## monoclinic ZrO₂ (space group P2₁/c, no. 14), vacancy–Ga complex (V_O–Ga_Zr), charge 0, spin 1/2, on the O site with 3 Zr at a mean 2.09 Å, about C1 symmetry, nucleus: Zr with 6 O at 2.04 to 2.28 Å, 3.48 Å from the atom with the most spin
r2SCAN on HSE06 geometries results
remark: hardly checked against measurements for such a metal; this charge is never the stable one; much of the isotropic part may be the PAW potential's error; the isotropic part is numerically unsure by about 3 MHz; the orbital term is left out, and may be large; the isotropic part lacks core polarization; in a test radical the isotropic part was over 25% off the all-electron value
isotropic ⁹¹Zr hyperfine coupling a: -44.0 MHz